Calculated properties

When Au replacing Ga at the As-core Frank partial of vacancy type in GaAs (gallium(III) arsenide) [F-43m] (b = 1/3⟨111⟩, line direction ⟨110⟩, stacking fault on (111), lowest-energy core structure found, one defect per 16.0 Å of dislocation line) is calculated with dielectric-dependent r2SCAN hybrid on r2SCAN geometries (remark: the same calculation in r2SCAN missed its lab check in Si; the clean core has a lower form, which was corrected for; the core shifts or is rebuilt, so it depends on the defects' spacing), the binding energy to the dislocation (positive = attractive) for a mid-gap Fermi level, charge state 0 at the core and -1 in the bulk is 1.92 eV.
We ran HSE06 on r2SCAN geometries on Ga interstitial at the 90° Shockley partial dislocation in Si (silicon) [Fd-3m] (Burgers vector 1/6⟨112⟩, line along ⟨110⟩, glide plane (111), core structure: glide set, with the double-period reconstruction, one defect per 15.4 Å of line) (remark: the same calculation in r2SCAN missed its lab check) and found that its segregation energy to the dislocation with E_F at VBM + 0.09 eV, sign chosen so that positive means attraction is 1.36 eV and its segregation energy to the dislocation with E_F at VBM + 0.97 eV, sign chosen so that positive means attraction is 1.36 eV.